First-principles data

compound, symmetry, system, method, remark, ε_s
CaAl2Te4, No. 125, -0.5% (001) biaxial strain, PBEsol, doubtful, 13.8
AgTl2GaF6, No. 164, -, r2SCAN, -, 14.7
Rb2Zn2OSe2, C2/m, -2% uniaxial strain along [100], PBEsol, -, 10.4
lanthanum tungsten nitride (LaWN3), No. 63, -, PBEsol, -, 21.7